A Zn dopant on a Mn site (Zn_Mn) (4-fold site) in NiMn₅S₈ (space group I-4m2, no. 119) (1 out of 10) was studied in vdW-DF-cx (remark: doubtful: the average over energy may be far from the value at the Fermi level itself, and can even change the other way), where its near-E_F spin polarization equals -44.97 %.
Neutral Cu on the Sb site (Cu_Sb) (next to 1 Cu, 1 Fe and 2 Sb) in CuFe₃Sb₁₂ (space group R-3, no. 148) (supercell size: 32 atoms) was studied in r2SCAN (remark: doubtful), where its mean outward relaxation of the nearest neighbours around the defect equals -0.067 angstrom and its largest atomic shift in the host crystal equals 0.240 angstrom.
The (001) face of ordered Si₀.₅Ge₀.₅ (space group Pmma, no. 51) (H-passivated thin film, t = 16.6 Å) was studied in HSEsol+SOC, where its theoretical minimum direct band gap equals 1.295 eV.
Within DD-PBE0, a Bi dopant on a Te site (Bi_Te) in ordered BeSe₀.₅Te₀.₅ (space group I-42d, no. 122) (1 out of 16) is found to have a theoretical largest energy gap near the Fermi level of 1.691 eV, a theoretical gap between the highest occupied and lowest unoccupied levels of 0.860 eV, a M_tot per cell of 1 μ_B and a maximum local spin moment of 0.261 μ_B.
A neutral Au interstitial (Auᵢ) in AuSbTe₂ (space group Cmmm, no. 65) (32-atom simulation cell, with respect to the elemental phases) was studied in PET-OMAD-S (machine-learned potential), where its formation energy E_f equals 1.29 eV.
A Zn dopant on an Al site (Zn_Al) (12-fold site) in Al₅RhZr (space group P4/mmm, no. 123) (dopant: Zn, 5%) was studied in PBEsol, where its electronic density of states near the Fermi level (within about 0.4 eV) equals 0.289 states/eV per atom.
Within r2SCAN, the (11-20) face of Al₅Ag₂Ni (space group R3m, no. 160) (film 4.3 angstroms in thickness) is found to have a magnetic moment of 0.07 μ_B/atom.
Within HSE06, an Ag dopant on a Ta site (Ag_Ta) in MAX-phase GaTa₂C (1 out of 16) is found to have an electronic density of states near the Fermi level (within about 0.4 eV) of 0.276 states/eV per atom.
BaPb2Sc4O9 (space group R-3m) was studied in r2SCAN (remark: doubtful: the cell and its end members may not have kept one structure), where its ΔE_mix vs. R-3m Ba₃Sc₄O₉ and R-3m Pb₃Sc₄O₉ equals -32.05 meV per atom.
A neutral Cr monovacancy (V_Cr) in Ir₅Cr (space group Amm2, no. 38) (supercell size: 36 atoms, chemical potential limit: Cr-rich) was studied in PBEsol, where its formation energy E_f equals 2.80 eV.
A neutral Al monovacancy (V_Al) in AlGaNAs (space group P222₁, no. 17) (32-atom simulation cell, with respect to the elemental phases) was studied in HSE06 (remark: doubtful: it includes the strain energy of another functional's geometry), where its formation energy E_f equals 2.78 eV.
A neutral Ti monovacancy (V_Ti) in TiCs₂Br₅I (space group I4mm, no. 107) (36-atom simulation cell, with respect to the elemental phases) was studied in PBEsol, where its formation energy E_f equals 5.89 eV.
Within PBEsol, the (10-10) face of InAg₂Au (space group P-3m1, no. 164) (film 13.1 angstroms in thickness) (remark: doubtful) is found to have an electronic density of states near the Fermi level (within about 0.2 eV) of 0.310 states/eV per atom.
CoNb₈ (space group I4/mmm, no. 139) was studied in HISS, where its electronic density of states near the Fermi level (within about 0.2 eV) equals 0.668 states/eV per atom.
Within HSE06, the (10-10) face of ZnCdMgSe₃ (space group P6₃mc, no. 186) (film 3.6 angstroms in thickness) is found to have an electron affinity (EA) of 3.16 eV.
A neutral Se monovacancy (V_Se) (site 1 of 5) in ordered In₀.₅Ga₀.₅S₀.₃₇₅Se₀.₆₂₅ (space group P3m1, no. 156) (48-atom simulation cell, with respect to the elemental phases) was studied in rVV10, where its formation energy E_f equals 1.61 eV.
Within HSEsol, a (100) surface slab of Rh₈Ru (roughly 8 Å in thickness, corresponding to a {110} face of the cubic parent) is found to have an electronic density of states near the Fermi level (within about 0.2 eV) of 0.772 states/eV per atom.
Zn substituting for Cu in Ti2FeIr2CuAl2 (space group P-4m2) (1 in 4) was studied in r2SCAN+rVV10, where its electronic density of states near the Fermi level (within about 0.4 eV) equals 0.379 states/eV per atom.
Within PBEsol, the (110) face of Zr₃GeO (space group Cmcm, no. 63) (film 13.4 angstroms in thickness) is found to have an electronic density of states near the Fermi level (within about 0.2 eV) of 0.664 states/eV per atom.
AlAuS₂ (space group P2/c, no. 13) was studied in r2SCAN, where its lattice parameter along the a axis equals 6.961 angstrom, its cell parameter along the b axis equals 3.553 angstrom and its c equals 6.134 angstrom.
A (100) surface slab of CuHfSi₂ (thickness: approx. 7 Å) was studied in LDA, where its workfunction equals 4.62 eV.
A neutral Ni interstitial (Niᵢ) in BiNiLa (space group F-43m, no. 216) (supercell size: 24 atoms) was studied in HSE06, where its theoretical gap between the highest occupied and lowest unoccupied levels equals 0.061 eV.
Within PBEsol, a S dopant on a C site (S_C) (next to 6 Ti) in Ti₄HfC₂N₃ (space group R3m, no. 160) (1 out of 8) is found to have a substitutional energy of 0.14 eV.
A Pt dopant on an Ir site (Pt_Ir) in IrCaO₄ (space group P2₁/c, no. 14) (1 out of 4) was studied in PBEsol (remark: doubtful: the cells may be in different spin or electronic states, so their differences needn't come from the stated change), where its electronic density of states near the Fermi level (within about 0.4 eV) equals 0.645 states/eV per atom, its near-E_F spin polarization equals 0.78 %, its M_tot per cell equals 2.023 μ_B and its maximum local spin moment equals 0.379 μ_B.